Computed values

An ultrathin sheet of MoTe2 (molybdenum(IV) telluride) was studied in rVV10, where its electron affinity χ equals 3.99 eV. Within r2SCAN, an ultrathin sheet of AlCl3 (aluminum trichloride) is found to have an electron affinity χ of 2.03 eV.